{"formula": "Ca2PdAu", "sg": "P4/mmm", "xc": "LDA", "electronic DOS in a window of about ±0.4 eV centered on the Fermi energy [states/eV per atom]": 0.447}
{"formula": "NiCu7Zn4", "sg": "P-1", "case": "Pt_Cu (next to 7 Cu, 2 Ni and 3 Zn), 1 in 14", "xc": "HSE12s", "electronic DOS in a window of about ±0.4 eV centered on the Fermi energy [states/eV per atom]": 0.248}
{"formula": "AgCu2Al5", "sg": "Cm", "case": "Ga substituting for Al (next to 3 Ag, 5 Al and 5 Cu), 1 in 15", "xc": "r²SCAN", "electronic DOS in a window of about ±0.4 eV centered on the Fermi energy [states/eV per atom]": 0.271}
{"formula": "Ru2Ni3Cu2", "sg": "R3m", "xc": "r²SCAN", "electronic DOS in a window of about ±0.4 eV centered on the Fermi energy [states/eV per atom]": 1.006, "spin polarization near the Fermi level [%]": -36.38, "largest atomic spin magnetic moment [Bohr magnetons]": 0.732}
{"formula": "MoFeRh14", "sg": "P4/mmm", "xc": "GGA-PBEsol", "electronic DOS in a window of about ±0.4 eV centered on the Fermi energy [states/eV per atom]": 1.196, "spin polarization near the Fermi level [%]": 3.40, "largest atomic spin magnetic moment [Bohr magnetons]": 2.917}
{"formula": "Y8Sn5Bi", "sg": "I-4", "case": "v_Sn (q = 0) (site 2 of 2), 28-atom cell", "xc": "HISS", "electronic DOS in a window of about ±0.4 eV centered on the Fermi energy [states/eV per atom]": 0.678}
{"formula": "Zr6GaBi2", "sg": "P-62m", "case": "v_Zr (q = 0) (12-fold site), 27-atom cell", "xc": "r²SCAN", "electronic DOS in a window of about ±0.4 eV centered on the Fermi energy [states/eV per atom]": 0.676}
{"formula": "Sr5Si2Bi", "sg": "I4/mcm", "case": "v_Bi (q = 0), 32-atom cell", "xc": "r²SCAN", "electronic DOS in a window of about ±0.4 eV centered on the Fermi energy [states/eV per atom]": 0.342}
{"formula": "Y6RhTe2", "sg": "P31m", "case": "Cl substituting for Te, 1 in 6", "xc": "HSE", "remark": "doubtful: the cells may differ in a second way, such as a distortion that only some of them made, so their differences needn't come from the stated change", "electronic DOS in a window of about ±0.4 eV centered on the Fermi energy [states/eV per atom]": 0.684}
{"formula": "SbP5", "sg": "P21/m", "xc": "SG4", "electronic DOS in a window of about ±0.4 eV centered on the Fermi energy [states/eV per atom]": 0.139}
{"formula": "Pt3Pd3GeSi2", "sg": "P3", "case": "v_Pd (q = 0), 27-atom cell", "xc": "BEEF-vdW", "electronic DOS in a window of about ±0.4 eV centered on the Fermi energy [states/eV per atom]": 0.235}
{"formula": "Hf6Fe5Rh", "sg": "C2/m", "case": "Zn_Fe (site 2 of 3), 1 in 10", "xc": "vdW-DF-C09", "electronic DOS in a window of about ±0.4 eV centered on the Fermi energy [states/eV per atom]": 0.653, "spin polarization near the Fermi level [%]": 22.42, "total spin moment ms of the cell [Bohr magnetons]": 1.821, "largest atomic spin magnetic moment [Bohr magnetons]": 0.382}
{"formula": "Fe5B2Si", "sg": "I4/mcm", "case": "Al_B, 1 in 8", "xc": "GGA-PBEsol", "remark": "doubtful: it relaxed to a cell whose proportions differ from the given one's by over 8%", "electronic DOS in a window of about ±0.4 eV centered on the Fermi energy [states/eV per atom]": 0.909, "spin polarization near the Fermi level [%]": -37.94, "total spin moment ms of the cell [Bohr magnetons]": 30.53, "largest atomic spin magnetic moment [Bohr magnetons]": 1.950}
{"formula": "Zr3W3N4", "sg": "C2", "xc": "HSE", "electronic DOS in a window of about ±0.4 eV centered on the Fermi energy [states/eV per atom]": 0.352}
{"formula": "YbH2O2Cl", "sg": "P21/m", "xc": "r2SCAN+rVV10", "electronic DOS in a window of about ±0.4 eV centered on the Fermi energy [states/eV per atom]": 1.984}
{"formula": "Cu8Sn", "sg": "I4/mmm", "case": "Sn_Cu (q = 0) (next to 10 Cu and 2 Sn), 27-atom cell", "xc": "BEEF-vdW", "electronic DOS in a window of about ±0.4 eV centered on the Fermi energy [states/eV per atom]": 0.299}